Calculated properties

hexagonal C2HfSi in P6_3mc / PET-OMat-S+D3(BJ) (machine-learned potential) / formation energy from the elements: -0.07 eV per atom
hexagonal CuLiSi in P-62m / SevenNet-0 (machine-learned potential) / stiffness matrix element C44: 34.98 GPa / Poisson's ratio (Hill): 0.364 / longitudinal acoustic velocity (polycrystalline average): 5.407 km s⁻¹ / v_t (polycrystal): 2.501 km s⁻¹ / θ_D^el: 349.3 K
cubic BaO3Zr, (110) plane strained biaxially by -1.2% / PBE / ρ: 6.160 g/cm³ / ⟨d_NN⟩: 2.272 Å / shortest bond length from Ba to its first coordination sphere: 2.956 Å / largest Ba–ligand distance in the first coordination shell: 3.016 Å / ε_zz (z normal to the (110) plane): 0.815 %; vs expt.: unstrained BaO3Zr (cubic perovskite, Pm-3m): density = 6.24 g/cm³
anatase HfO2 in I41/amd, +0.5% biaxial strain in the (001) plane / LDA / effective mass of electrons: 0.58 m0
hexagonal GdNiP in P6_3/mmc / PBE+U / formation energy from the elements: -1.19 eV per atom
monoclinic O5SbTa in P2/m / PBE / ρ: 6.417 g/cm³ / ⟨d_NN⟩: 1.950 Å / cell parameter a: 6.827 Å / b-axis lattice constant: 3.868 Å / c-axis length: 7.812 Å / conventional-cell β: 106.2 deg
orthorhombic AlGa2N3 in Imm2, uniaxially strained by +1% along [010] / r2SCAN / harmonic average of the effective mass of holes over crystal directions: 0.577 m0 / strain energy: 1.046 meV/atom / uniaxial stress (tension positive): 3.018 GPa
Cs2Na2Sb2O5 in Cm, +1% biaxial strain in the (010) plane / PBE / cell parameter a: 10.77 Å / b-axis lattice constant: 6.801 Å / c-axis length: 7.905 Å / ρ: 3.648 g/cm³ / ⟨d_NN⟩: 2.198 Å / shortest bond length from O to its first coordination sphere: 1.931 Å
orthorhombic HfMgO6SrZr in Pmm2, P = 8 GPa / PBEsol / cell parameter a: 5.672 Å / b-axis lattice constant: 5.675 Å / c-axis length: 4.125 Å / ρ: 5.974 g/cm³ / ⟨d_NN⟩: 2.057 Å / shortest bond length from Mg to its first coordination sphere: 2.075 Å
tetragonal Co2Cu2Ru in I4/mmm / PBEsol / calculated VBM–CBM gap: 0.00 eV
monoclinic Al5Mo3Ru3 in Cm, (001) plane strained biaxially by -1.2% / PET-OMat-S (machine-learned potential) / volume: 14.7 Å³/atom
rhombohedral AuPt in R-3m / PBE / θ_D^el: 200.3 K
cubic AlCo in P2_13 / PET-OMAD-S (machine-learned potential) / Voigt–Reuss–Hill shear modulus: 77.20 GPa / E_VRH: 201.6 GPa / stiffness matrix element C11: 294.5 GPa / stiffness matrix element C12: 111.7 GPa / stiffness matrix element C44: 68.95 GPa / Poisson's ratio (Hill): 0.305; vs expt.: AlCo (B2, Pm-3m): Young's modulus = 300 GPa (250 K)
cubic AsGa in Pa-3, at the lattice parameters of InAs / PET-OMAD-S (machine-learned potential) / longitudinal acoustic velocity (polycrystalline average): 3.496 km s⁻¹ / v_t (polycrystal): 2.371 km s⁻¹ / θ_D^el: 261.1 K; vs expt.: unstrained AsGa (F-43m): longitudinal speed of sound = 5.12 km/s, transverse speed of sound = 3.35 km/s (300 K); unstrained AsGa (phase not stated): Debye temperature = 359 K (150 K, calorimetric)
trigonal C4Ge4PbSi7 in P3m1 / rev-vdW-DF2 / formation energy from the elements: 0.18 eV per atom
GaAlN2 in P3m1, -1% uniaxial strain along [0001] / PBEsol / volume: 10.8 Å³/atom